## C15 HoAl₂
r2SCAN results
E_f: -0.58 eV/atom

## Ac1 Cu2 Na1 Sb2 (No. 164)
r2SCAN results
E_f: -0.64 eV/atom

## Al1 In1 N2 (No. 122)
HSE06 results
net magnetic moment μ: 0.00 μB per atom

## Zr3HgN (Pm-3m)
PBEsol results
bulk resistivity at room temperature: 62.2 μΩ·cm

## Al5 Ga1 Pd4 (No. 164)
r2SCAN results
atomic volume: 15.9 Å³/atom

## eta carbide (Fe₂C)
r2SCAN results
atomic volume: 9.5 Å³/atom

## Cd5 Cl2 Te4 (No. 5)
r²SCAN+rVV10 results
calculated direct gap E_g^dir: 1.25 eV

## O15 Sn4 Sr1 Ta4 (No. 164), gap: G0W0, wavelength: 285, thickness: 500
G₀W₀@r²SCAN results
calculated G0W0 band gap used for the scissor correction of the spectrum: 3.50 eV
calculated G₀W₀ gap: 3.50 eV